{"formula": "V", "sg": "Im-3m", "case": "O diffusing interstitially", "xc": "PBEsol on rescaled r2SCAN geometries", "remark": "the same calculation in r2SCAN missed its lab check on diffusivities; run without spin, though r2SCAN would give the crystal moments", "migration energy for three-dimensional diffusion excluding zero-point energy [eV]": 1.30, "migration energy E_m for three-dimensional diffusion including r2SCAN ZPE [eV]": 1.27}
{"formula": "hydrogen transfer step MeC(NiPr)2* + HCOOH* → MeC(NiPr)(NHiPr)* + HCOO* on Cu(111)", "case": "HiPr-amd: N,N'-diisopropylacetamidine, iPr-amd: N,N'-diisopropylacetamidinate", "xc": "rev-vdW-DF2", "TS O···H distance (bond cleavage) [Å]": 1.18, "d_TS(N-H), forming bond [Å]": 1.39, "absolute value of the transition-state imaginary frequency, frozen slab [cm^-1]": 738, "q_Bader(ads) at the TS [e]": -0.57, "ZPE correction to E_a,fwd [eV]": -0.08}
{"formula": "gas-phase dissociative ionization e⁻ + SbMe2(NHMe) → SbMe(NHMe)⁺ + CH3 + 2 e⁻", "xc": "PBE0-D3(BJ)//ωB97X-D3(BJ)", "remark": "not checked against measurements", "thermodynamic threshold energy at 0 K [eV]": 8.94}
{"formula": "BHF + F⁻ channel of DEA to gaseous BHF2", "xc": "ωB97M-V//ωB97X-D3(BJ)", "remark": "not checked against measurements", "thermodynamic threshold energy at 0 K [eV]": 4.11}
{"formula": "Mo native oxide, modeled as a-MoO3 with 4.1 OH/nm²", "case": "reaction MoO2(acac)2 → MoO2(acac)* + acac* (with further changes of bonds; MoO2(acac)2 = bis(acetylacetonato)dioxomolybdenum), 1.46 nm² cell", "xc": "optB88-vdW//r2SCAN+rVV10", "remark": "not checked against measurements; one patch of a glass that a learned potential made", "adsorbed-product state energy with respect to the isolated reactants [eV]": -1.60}
{"formula": "diamond-cubic Ge", "sg": "Fd-3m", "case": "N on Ge's site, at the measured lattice, charge +1, Td symmetry, local vibrational mode: the only one, 3-fold degenerate", "xc": "RPBE", "ω_harm (64-site cell, 1 k-point) [cm^-1]": 392}
{"formula": "interstitial hydrogen in amorphous indium gallium zinc oxide (In:Ga:Zn = 1:3:6)", "case": "charge -1, with H bonded to Zn at 1.67 Å, Ga at 1.92 Å, Zn at 2.11 Å, and 2.25 Å from the nearest O", "xc": "DFT-r2SCAN", "remark": "a learned potential made the glass; this method's wavenumbers just missed their lab check", "highest harmonic wavenumber of H [cm^-1]": 1633, "net atomic charge of H from Bader analysis [e]": -0.51}
{"formula": "gaseous Si2H5Cl", "case": "name: chlorodisilane", "xc": "PBE0-D3(BJ)//ωB97X-D3(BJ)", "remark": "not checked against measurements", "anion VDE [eV]": 1.80}
{"formula": "amorphous SiO2 with one OH group per six Si atoms (Si36O75H6 model)", "case": "reaction Si-OH + HF → Si-F + H2O of one molecule with one Si-OH bond, at one 1.6 Å bond picked for a low product, with the attacked Si bonded to 4 O, and the leaving O to 1 H and 1 Si at an angle of 118° to the bond", "xc": "r2SCAN on r2SCAN+rVV10 geometries", "remark": "barely checked against measurements; the glass is a bond-switching model; probably about 0.2 eV too low, to judge by coupled cluster on molecules; the highest of 2 saddles", "ΔE‡ (relative to the separated gas molecule and glass) [eV]": 0.87, "transition-state energy above the molecule's lowest state beside the bond [eV]": 1.07}
{"formula": "Ru(0001) with 1.0 Br per nm² on its terrace", "case": "etch step *RuBr + *Br → RuBr2(g) (the Ru is an adatom, and takes Br from the terrace), 1.01 nm² cell", "xc": "RPBE//r2SCAN+rVV10", "remark": "not checked against measurements; its electronic state is in doubt", "E_rxn to the adsorbed product state [eV]": -0.14}
{"formula": "HF2⁻-mediated Si–N bond breaking in the Si(NH2)(OH)2-NH2 cluster model of silicon nitride in water", "case": "3 further explicit waters, etchant at 1 mol/L, associative path", "xc": "ωB97M-V/C-PCM//B3LYP-D4", "remark": "this method missed its lab check; ωB97M-V's Si-N barriers are far below those from measured etch rates", "Gibbs free energy barrier at 25 °C (largest rise from the reactants or any preceding minimum) [kJ mol⁻¹]": 52.4, "log10(k_Eyring/s⁻¹) per bond at 25 °C with 1 mol/L etchant": 3.6}
{"formula": "wurtzite ZnO with Li on 8.33% of the cation sites and B on 8.33% of the cation sites", "case": "stress-free, one quasi-random Zn40Li4B4O48 cell, single domain", "xc": "DFT-r2SCAN", "remark": "not checked against measurements", "piezoelectric stress coefficient e33 [C/m2]": 1.36, "piezoelectric stress coefficient e31 [C/m2]": -0.39, "piezoelectric stress coefficient e15 [C/m2]": -0.41, "effective e31 of a clamped film [C/m2]": -1.01}
{"formula": "gas-phase reaction RuCpI(CO)2 → RuCp(CO)2 + I", "xc": "ωB97M(2)//PBE0-D3(BJ)", "remark": "not checked against measurements", "BDE at 298 K [kJ mol⁻¹]": 258.1}
{"formula": "LaRhSi", "sg": "P213", "case": "r2SCAN structure", "xc": "DFT-HSE06", "Sharvin conductance per unit area through the (001) plane [×10¹⁵ S/m²]": 0.196, "Sharvin conductance per unit area through the (110) plane [×10¹⁵ S/m²]": 0.198, "Sharvin conductance per unit area through the (111) plane [×10¹⁵ S/m²]": 0.203}
{"formula": "vacuum-separated Hf0.5Zr0.5O2 (001) slab containing 4 cation planes and constructed from the tetragonal structure (space group P42/nmc)", "case": "indexed on a 3.6 × 3.6 × 5.2 Å cell, Hf and Zr in alternate planes, bare", "xc": "one-shot HSE06 on r2SCAN+rVV10 orbitals and geometries", "remark": "not checked against measurements; it may have no barrier to the lower form; only metastable; the k-mesh can miss a band edge", "electron affinity measured from the bulk E_C to the mean of the two surface vacuum levels [eV]": 2.76}
{"formula": "gas-phase reaction Ta(NEtMe)5 + HF → TaF(NEtMe)4 + HNEtMe", "xc": "ωB97M-V//PBE0-D3(BJ)", "remark": "not checked against measurements", "reaction enthalpy at 298 K [kJ mol⁻¹]": -118.2, "Gibbs energy change on reaction at 298 K and 1 bar [kJ mol⁻¹]": -138, "Gibbs energy change on reaction at 500 K and 1 bar [kJ mol⁻¹]": -150, "Gibbs energy change on reaction at 700 K and 1 bar [kJ mol⁻¹]": -162}